We ran scalar-relativistic r2SCAN on the Mo + Sb system (two neutral atoms in free space) (lowest electronic state found, positive if the Sb end is positive) and found that its dipole moment (0.8 Å apart) is -0.40 D, its dipole moment (0.9 Å apart) is -0.48 D, its dipole moment (1 Å apart) is -0.40 D, its dipole moment (1.1 Å apart) is -0.11 D, its dipole moment (1.2 Å apart) is -0.05 D and its dipole moment (1.3 Å apart) is -0.28 D. When gaseous Mg(C8H21N2Si)2 (C8H21N2Si has SMILES CN(C)CCC[N-][Si](C)(C)C) (from the crystal with space group P-1, 4 formula units per primitive cell) is calculated with rev-vdW-DF2, the dipole moment is 6.11 D and the mean Mg-N bond length is 2.104 Å. We ran PBE0-D3(BJ) on gaseous Zn(tBu)2 and found that its dipole moment is 0.00 D, its HOMO energy is -5.98 eV, its computed HOMO-LUMO gap is 5.61 eV, its zero-point energy is 630.9 kJ/mol, its standard entropy at 298 K is 467 J/(mol K) and its harmonic wavenumber of the strongest infrared band is 2981 cm-1. We ran ωB97M-V without VV10//ωB97X-D3(BJ) on gaseous SiCl2(NCO) (name: dichloro(isocyanato)silicon) and found that its dipole moment is 0.81 D. We ran scalar-relativistic r2SCAN on the Ni + Hf system (two neutral atoms in free space) (lowest electronic state found, positive if the Hf end is positive) and found that its dipole moment (0.7 Å apart) is 4.36 D, its dipole moment (0.8 Å apart) is 2.62 D, its dipole moment (0.9 Å apart) is 2.83 D, its dipole moment (1 Å apart) is 2.89 D, its dipole moment (1.1 Å apart) is 2.94 D and its dipole moment (1.2 Å apart) is 3.04 D. We ran ωB97M-V without VV10//ωB97X-D3(BJ) on gaseous Al(NEtMe)2 (name: bis(ethylmethylamido)aluminium) and found that its dipole moment is 0.49 D. When gaseous GaCl2(NEt2) is calculated with PBE0-D3(BJ), the dipole moment is 2.96 D, the HOMO energy is -6.85 eV, the computed HOMO-LUMO gap is 5.74 eV, the zero-point energy is 372.2 kJ/mol, the standard entropy at 298 K is 450 J/(mol K) and the harmonic wavenumber of the strongest infrared band is 3128 cm-1. When gaseous InMe2(NHiPr) is calculated with PBE0-D3(BJ), the dipole moment is 0.60 D, the HOMO energy is -6.03 eV, the computed HOMO-LUMO gap is 5.49 eV, the zero-point energy is 473.7 kJ/mol, the standard entropy at 298 K is 462 J/(mol K) and the harmonic wavenumber of the strongest infrared band is 1197 cm-1. When gaseous TeMeBr (name: bromo(methyl)tellurium) is calculated with ωB97M-V without VV10//ωB97X-D3(BJ), the dipole moment is 2.24 D. When an isolated pair of neutral K and Hf atoms (lowest electronic state found, positive if the Hf end is positive) is calculated with scalar-relativistic r2SCAN, the dipole moment (1.3 Å apart) is -0.30 D, the dipole moment (1.4 Å apart) is -0.89 D, the dipole moment (1.5 Å apart) is -1.41 D, the dipole moment (1.6 Å apart) is -1.94 D, the dipole moment (1.8 Å apart) is -3.01 D and the dipole moment (2 Å apart) is -4.17 D. We ran ωB97X-D3(BJ) on gaseous CoO(CO)2(NO) (remark: spin-contaminated; a species has a lower, rearranged form) and found that its dipole moment is 3.62 D. We ran scalar-relativistic r2SCAN on an isolated pair of neutral V and W atoms (lowest electronic state found, positive if the W end is positive) and found that its dipole moment (0.7 Å apart) is 0.29 D, its dipole moment (0.8 Å apart) is -1.79 D, its dipole moment (0.9 Å apart) is -2.07 D, its dipole moment (1 Å apart) is -2.39 D, its dipole moment (1.1 Å apart) is -2.70 D and its dipole moment (1.2 Å apart) is -2.86 D. When gaseous Ru(CH2CHCHCH2)(PhEt) (PhEt: ethylbenzene) is calculated with ωB97X-D3(BJ), the dipole moment is 2.41 D. We ran ωB97M-V without VV10//ωB97X-D3(BJ) on gaseous PH2(OSiMe3) (name: (trimethylsiloxy)phosphine) and found that its dipole moment is 1.77 D. We ran scalar-relativistic r2SCAN on the S + Cs system (two neutral atoms in free space) (lowest electronic state found, positive if the Cs end is positive) and found that its dipole moment (0.25 Å apart) is -0.01 D, its dipole moment (0.3 Å apart) is -1.11 D, its dipole moment (0.35 Å apart) is 1.27 D, its dipole moment (0.4 Å apart) is -4.45 D, its dipole moment (0.45 Å apart) is -4.32 D and its dipole moment (0.5 Å apart) is -3.04 D. We ran scalar-relativistic r2SCAN on the B + Pb system (two neutral atoms in free space) (lowest electronic state found, positive if the Pb end is positive) and found that its dipole moment (0.5 Å apart) is -1.08 D, its dipole moment (0.6 Å apart) is -1.67 D, its dipole moment (0.7 Å apart) is -0.74 D, its dipole moment (0.8 Å apart) is -0.14 D, its dipole moment (0.9 Å apart) is 0.42 D and its dipole moment (1 Å apart) is 0.91 D.